The band of the Si-O stretch of OH bonded to Si (mixed with the motion of the slab's own bonds; 2 modes per cell) at the reacting site after the step O-HfCl3* + tBuOH → O-HfCl2(OtBu)* + HCl (earlier: HfCl4 binds at O-H and loses Cl as HCl) on (101)-oriented alpha-cristobalite SiO<sub>2</sub> with 4.9 Q3 Si-OH surface sites per nm² (1.6 nm² cell) was studied in r2SCAN+rVV10 (remark: the product may have lower forms), where its mean bond distance of the stretching bonds equals 1.613 Å, its k<sub>∥</sub> (Cartesian, interatomic, along the bond) equals 29.0 eV/Å² and its contrib. of named motion to band equals 78 %.